Computed values

[r²SCAN] cubic silver tetracyanoborate (P-43m): polycrystalline P-wave velocity = 4.523 km/s
[GGA-PBEsol] tetragonal strontium titanium oxide, substitutional W on the Ti site, substituted fraction x = 1/8: substitutional energy = 3.29 eV
[HSEsol] (1 0 0)-oriented orthorhombic HfNb2IrO8 surface (Cmmm), 10.2 Å thin film: calculated Eg = 0.00 eV
[HSE] (1 0 0)-oriented tetragonal SrPdAl3 surface (I4mm), 13.0 Å thin film: workfunction = 3.82 eV
[HSEsol] orthorhombic Cu2HgSiSe4 (Pmn2_1), substitutional Nb on the Si site, substituted fraction x = 1/4: calculated energy separation between the highest filled and lowest empty states = 0.651 eV, total spin magnetic moment of the cell = 1 μB, largest local magnetic moment (spin contribution) = 0.639 μB
[HSE] triclinic In4AlN2As3 (P1), neutral O interstitial, 30-atom host supercell, chemical potentials taken from the elemental phases (remark: doubtful: it includes the strain energy of another functional's geometry): E_form = -1.57 eV
[HSE] (1 1 0)-oriented tetragonal CrCuAl surface (P4/nmm), 8.3 Å thin film: density of electronic states g(E) within roughly 0.2 eV on either side of the Fermi level = 0.351 states/eV per atom
[GGA-PBEsol] orthorhombic MgCdZnSe3 (Imm2): wavenumber of the lowest-lying optical phonon at the Brillouin zone centre (negative if imaginary) = 44.94 cm⁻¹
[r²SCAN] trigonal Zr3TaC2 (P-3m1): ρ = 8.107 g/cm³, mean NN distance = 2.252 Å, unit cell dimension a = 6.532 Å, cell length c = 5.306 Å, Ta–neighbour distance averaged over the 3 closest atoms = 2.181 Å, Zr–neighbour distance averaged over the 3 closest atoms = 2.307 Å
[SOGGA11] triclinic Co2FeNi6 (P-1): density of electronic states g(E) within roughly 0.4 eV on either side of the Fermi level = 1.273 states/eV per atom, spin polarization near the Fermi level = -51.59 %, largest local magnetic moment (spin contribution) = 2.509 μB
[B3LYP] trigonal Bi3Te2S (P-3m1), substitutional Cr on the Bi site (next to 3 Bi), substituted fraction x = 1/18 (remark: doubtful: the moment doesn't fit the electron count, so bands are partly filled on this k-mesh): total spin magnetic moment of the cell = 3.5 μB, largest local magnetic moment (spin contribution) = 3.851 μB
[PET-OMAD-S (machine-learned potential)] orthorhombic CaRu2Ga3 (Cmcm): wavenumber of the lowest-lying optical phonon at the Brillouin zone centre (negative if imaginary) = -41.30 cm⁻¹
[HSE] MnFe3Ni2 (P4mm), (110) surface, 8.0 Å film: density of electronic states g(E) within roughly 0.2 eV on either side of the Fermi level = 0.251 states/eV per atom, spin polarization near the Fermi level = 15.05 %, largest local magnetic moment (spin contribution) = 4.102 μB
[HSE] Zn2Ge3O8, slab cut parallel to the (100) plane, ~10 Å thick, indexed on the ordered crystal's axes, outermost Zn replaced by Cd: EA = 2.35 eV
[r²SCAN] rhombohedral niobium gallium carbide (R3m): unit cell dimension a = 3.113 Å, cell length c = 20.57 Å
[MACE-MPA-0 (machine-learned potential)] monoclinic Fe5Co3NiPd (Cm) (remark: doubtful: the cell and its end members may not have kept one structure): excess enthalpy over a mechanical mixture of C2/m Fe5Co3Ni2 and C2/m Fe5Co3Pd2 = 8.064 meV/atom
[r²SCAN] trigonal Cu2PtC6N8H6 (P-3m1), neutral H vacancy, cell size N_atoms = 69: total spin magnetic moment of the cell = 1 μB, largest local magnetic moment (spin contribution) = 0.418 μB
[GGA-PBEsol] monoclinic Ni4Au3In3 (P2/m): calculated Eg = 0.00 eV
[r²SCAN] rhombohedral K3CuC4N4 (R3c), neutral Li interstitial, 24-atom host supercell, chemical potentials taken from the elemental phases: E_form = 0.87 eV
[r²SCAN] W4Ir5Zn (P4/mmm), neutral Ir vacancy (site 2 of 3), 40-atom cell, from the pure elements: E_form = 3.89 eV
[r²SCAN] 4H-SiC (P63mc), Ni substituting for Si (site 1 of 2), 6.25% Ni: unit cell dimension a = 3.081 Å, cell length c = 10.09 Å, mean dopant–neighbour distance over the 4 closest atoms = 1.952 Å, ΔV_atom/V_atom = 0.405 %
[SevenNet-0 (machine-learned potential)] tetragonal La3Ga4Cl (I4/mcm), substitutional Se on the Cl site, substituted fraction x = 1/4: substitutional energy = 0.11 eV
[r²SCAN+D4] (1 1 0)-oriented tetragonal Sr2Ca surface (I4/mmm), 14.5 Å thin film: surface energy σ = 0.42 J m⁻²
[v2-sregTM] (1 0 0)-oriented tetragonal Pd2AuIn2 surface (P4/mbm), 3.7 Å thin film: density of electronic states g(E) within roughly 0.2 eV on either side of the Fermi level = 0.693 states/eV per atom